First-principles data

Within r²SCAN+rVV10, Te substituting for Se (3-fold site) in Co4InSe8 (space group I-4m2) (1 in 16) is found to have an energy of substitution of 0.21 eV.
Within r²SCAN+SOC, a Mg-for-Ru substitution (Mg_Ru) in ruthenium monoboride (space group P-6m2, no. 187) (site fraction 1/18) (remark: doubtful: it includes the strain energy of another functional's geometry) is found to have an energy of substitution of 2.44 eV.
A C-for-N substitution (C_N) (site 5 of 5) in HfZr3NbN5 (space group Cm, no. 8) (site fraction 1/15) was studied in hybrid DFT (HSE06) (remark: doubtful), where its energy of substitution equals 0.90 eV.
Within r²SCAN+D3(BJ)-ATM, a S-for-Se substitution (S_Se) in a sheet of HgTeSe2 (site fraction 1/24) is found to have an energy of substitution of -0.02 eV.